Calculated properties

formula & symmetry & theory & result \\
\hline
SrPb2US6 & R3 & r2SCAN+rVV10 shifted to the HSE06 gap & n_⊥c (λ = 589 nm) 3.14; refractive index at 589 nm for light polarized along c 3.04 \\
LaPd6Ga4 & P-6m2 & r2SCAN & rigidity modulus 42.1 GPa; elastic modulus 115 GPa; ν 0.36; calculated density 9.56 g/cm3; bulk modulus of elasticity 139 GPa; A_U 0.11 \\
Sc4CuIn3 & P4/mmm & r2SCAN & DOS at the Fermi level 0.63 per eV per atom \\
ScTiAl2 & P4/mmm & r2SCAN & N_3d(E_F) of Sc in states/(eV·Sc atom) 1.01; N_3d(E_F) of Ti in states/(eV·Ti atom) 1.42; N_3p(E_F) of Al in states/(eV·Al atom) 0.22 \\
HfZr3O8 & P1 & HSE06 & calculated band gap 5.5 eV \\
MgAu2O4 & I41/a & HSE06 & calculated band gap 3.0 eV \\
Mg2TiTaN4 & P2/m & r2SCAN & rigidity modulus 168 GPa; elastic modulus 402 GPa; ν 0.20; calculated density 6.85 g/cm3; bulk modulus of elasticity 223 GPa; A_U 0.21 \\
Na3Mn2Se4 & C2/c & r2SCAN+rVV10 & atomic volume 23 Å³ per atom \\
LaBTeO5 & Pbca & r2SCAN shifted to the HSE06 gap & direct optical absorption onset E_onset at 1 μm⁻¹ 5.42 eV; calculated blueshift of the absorption onset from the bandgap 0.06 eV; direct optical absorption onset E_onset at 10 μm⁻¹ 5.80 eV; direct optical absorption coefficient α at λ = 589 nm 0.00 per μm; η_max of an ideal 0.5 μm thick solar cell (direct transitions only) 0.0 % \\
MgHg3Te4 & I-42m & r2SCAN+rVV10 & mean Mg Bader volume 7.7 Å³; mean Hg Bader volume 29.8 Å³; mean Te Bader volume 44.5 Å³ \\
Y3CoAl & C2/m & r2SCAN & electron occupation of the 4d subshell per yttrium atom 2.0; normalized first moment of the occupied Y 4d projected density of states about E_F -1.46 eV; electron occupation of the 3d subshell per cobalt atom 7.9; normalized first moment of the occupied Co 3d projected density of states about E_F -1.83 eV; electron occupation of the 3p subshell per aluminum atom 2.5; normalized first moment of the occupied Al 3p projected density of states about E_F -1.70 eV \\
Ba2CuAu3Sn4 & P-4m2 & r2SCAN & electron occupation of the 5s subshell per tin atom 1.6; normalized first moment of the occupied Sn 5s projected density of states about E_F -7.23 eV; electron occupation of the 5p subshell per tin atom 3.2; normalized first moment of the occupied Sn 5p projected density of states about E_F -2.72 eV \\